{"formula": "La4Ti3O12", "sg": "R-3", "xc": "DFT-PBE", "incompressibility [GPa]": 147}
{"formula": "ArThSn₂O₄", "sg": "P4/mmm, tetragonal", "xc": "r²SCAN+rVV10", "incompressibility [GPa]": 28}
{"formula": "Ru₂Ir₂Zn", "sg": "P-3m1, trigonal", "xc": "DFT-r2SCAN", "incompressibility [GPa]": 294}
{"formula": "Ba₃Ce₄O₉", "sg": "R3, rhombohedral", "xc": "DFT-r2SCAN", "incompressibility [GPa]": 88}